Task: estimate the PBE result for PbSnO3 [Amm2].
Answer: ΔHf -1.35 eV per atom